First-principles data

trigonal ScAl₂Ru₃ in P3̄m1, no. 164
functional: PBE
longitudinal wave velocity of the polycrystalline aggregate: 6.076 km s⁻¹
speed of sound (shear waves, polycrystal): 3.183 km s⁻¹
Debye temperature from elastic constants: 434.1 K

rock-salt scandium mononitride
functional: vdW-DF2
longitudinal wave velocity of the polycrystalline aggregate: 9.484 km s⁻¹
speed of sound (shear waves, polycrystal): 5.886 km s⁻¹
Debye temperature from elastic constants: 840.8 K
lab value: Debye temperature = 721 K

β-mercuric sulfide
functional: Stillinger-Weber (force field)
longitudinal wave velocity of the polycrystalline aggregate: 3.622 km s⁻¹
speed of sound (shear waves, polycrystal): 1.775 km s⁻¹
Debye temperature from elastic constants: 202.6 K
lab value: HgS (cinnabar, P3121): longitudinal speed of sound = 2.4 km/s, transverse speed of sound = 1.27 km/s; HgS (phase not stated): Debye temperature = 152 K (calorimetric, extrapolated to 0 K)

Al5PSbAs3 in Cm
functional: PET-OMat-S (machine-learned potential)
longitudinal wave velocity of the polycrystalline aggregate: 5.754 km s⁻¹
speed of sound (shear waves, polycrystal): 3.307 km s⁻¹
Debye temperature from elastic constants: 378.3 K

cubic antiperovskite Ca₃NP
functional: MACE-MPA-0 (machine-learned potential)
longitudinal wave velocity of the polycrystalline aggregate: 7.191 km s⁻¹
speed of sound (shear waves, polycrystal): 4.316 km s⁻¹
Debye temperature from elastic constants: 512.7 K

cubic Ba₃SrCl₈ in Pm3̄m, no. 221
functional: PBEsol
longitudinal wave velocity of the polycrystalline aggregate: 3.843 km s⁻¹
speed of sound (shear waves, polycrystal): 1.942 km s⁻¹
Debye temperature from elastic constants: 207.5 K

rock-salt NaCl
functional: PET-OMat-S (machine-learned potential)
longitudinal wave velocity of the polycrystalline aggregate: 4.532 km s⁻¹
speed of sound (shear waves, polycrystal): 2.648 km s⁻¹
Debye temperature from elastic constants: 307.0 K
lab value: longitudinal speed of sound = 4580 m/s (rock salt, 283 K, natural rock salt sample), transverse speed of sound = 2.63 km/s (halite, isotropic polycrystalline average), Debye temperature = 320 K (near absolute zero)

cubic VFeBi in F4̄3m, no. 216
functional: r2SCAN
longitudinal wave velocity of the polycrystalline aggregate: 4.402 km s⁻¹
speed of sound (shear waves, polycrystal): 1.830 km s⁻¹
Debye temperature from elastic constants: 239.5 K

triclinic SrCaMg₂O₈ in P1̄, no. 2
functional: PBEsol
longitudinal wave velocity of the polycrystalline aggregate: 6.568 km s⁻¹
speed of sound (shear waves, polycrystal): 3.211 km s⁻¹
Debye temperature from elastic constants: 476.5 K

monoclinic Si₂Se₃S in C2, no. 5
functional: PBE
longitudinal wave velocity of the polycrystalline aggregate: 3.468 km s⁻¹
speed of sound (shear waves, polycrystal): 2.122 km s⁻¹
Debye temperature from elastic constants: 234.2 K

cubic Hf₃ZrN₄ in Pm3̄m, no. 221
functional: PBEsol
longitudinal wave velocity of the polycrystalline aggregate: 6.407 km s⁻¹
speed of sound (shear waves, polycrystal): 3.692 km s⁻¹
Debye temperature from elastic constants: 540.8 K

zinc-blende AlAs in F-43m
functional: PET-OMat-S (machine-learned potential)
longitudinal wave velocity of the polycrystalline aggregate: 5.775 km s⁻¹
speed of sound (shear waves, polycrystal): 3.330 km s⁻¹
Debye temperature from elastic constants: 384.0 K
lab value: longitudinal speed of sound = 5.7 km/s (approximate, derived from GaAs/AlAs superlattice line frequencies with elastic model, along growth axis, Raman folded acoustic phonons), Debye temperature = 416 K (single crystal)

monoclinic InAl₂GaAs₃Sb in Cm, no. 8
functional: SevenNet-l3i5+D3(BJ) (machine-learned potential)
longitudinal wave velocity of the polycrystalline aggregate: 4.450 km s⁻¹
speed of sound (shear waves, polycrystal): 2.287 km s⁻¹
Debye temperature from elastic constants: 257.6 K

zinc-blende indium(III) antimonide
functional: PET-OMat-S (machine-learned potential)
longitudinal wave velocity of the polycrystalline aggregate: 3.320 km s⁻¹
speed of sound (shear waves, polycrystal): 1.745 km s⁻¹
Debye temperature from elastic constants: 175.1 K
lab value: longitudinal speed of sound = 3.7 km/s, transverse speed of sound = 1.91 km/s (293 K), Debye temperature = 202 K

orthorhombic Sn₂TiSiO₈ in Immm, no. 71
functional: PBE
longitudinal wave velocity of the polycrystalline aggregate: 7.769 km s⁻¹
speed of sound (shear waves, polycrystal): 4.297 km s⁻¹
Debye temperature from elastic constants: 642.0 K

Ge7C in P-43m
functional: MACE-MPA-0 (machine-learned potential)
longitudinal wave velocity of the polycrystalline aggregate: 4.645 km s⁻¹
speed of sound (shear waves, polycrystal): 2.312 km s⁻¹
Debye temperature from elastic constants: 285.0 K

monoclinic Ba₄SnPbO₈ in P2/m, no. 10
functional: PBE
longitudinal wave velocity of the polycrystalline aggregate: 4.372 km s⁻¹
speed of sound (shear waves, polycrystal): 2.221 km s⁻¹
Debye temperature from elastic constants: 283.5 K

α-lithia
functional: PBEsol
longitudinal wave velocity of the polycrystalline aggregate: 9.348 km s⁻¹
speed of sound (shear waves, polycrystal): 5.894 km s⁻¹
Debye temperature from elastic constants: 964.1 K

cubic Fe₂RhCo in Fm3̄m, no. 225
functional: MACE-MPA-0 (machine-learned potential)
longitudinal wave velocity of the polycrystalline aggregate: 6.086 km s⁻¹
speed of sound (shear waves, polycrystal): 3.102 km s⁻¹
Debye temperature from elastic constants: 443.1 K

orthorhombic CdScInSe₄ in P222, no. 16
functional: PBE
longitudinal wave velocity of the polycrystalline aggregate: 3.008 km s⁻¹
speed of sound (shear waves, polycrystal): 1.561 km s⁻¹
Debye temperature from elastic constants: 166.6 K

Nb2WVO8 in Cmm2
functional: PBEsol
remark: not the ground state
longitudinal wave velocity of the polycrystalline aggregate: 7.641 km s⁻¹
speed of sound (shear waves, polycrystal): 3.990 km s⁻¹
Debye temperature from elastic constants: 596.6 K

Mg2SiGeO6 in Cm
functional: PBEsol
longitudinal wave velocity of the polycrystalline aggregate: 7.686 km s⁻¹
speed of sound (shear waves, polycrystal): 4.407 km s⁻¹
Debye temperature from elastic constants: 665.9 K

monoclinic In₂Ga₃AlAs₅P in Cm, no. 8
functional: MACE-MPA-0 (machine-learned potential)
longitudinal wave velocity of the polycrystalline aggregate: 4.549 km s⁻¹
speed of sound (shear waves, polycrystal): 2.441 km s⁻¹
Debye temperature from elastic constants: 277.2 K

triclinic AlInGaAs₃ in P1, no. 1
functional: PET-OMat-S+D3(BJ) (machine-learned potential)
longitudinal wave velocity of the polycrystalline aggregate: 4.676 km s⁻¹
speed of sound (shear waves, polycrystal): 2.579 km s⁻¹
Debye temperature from elastic constants: 294.3 K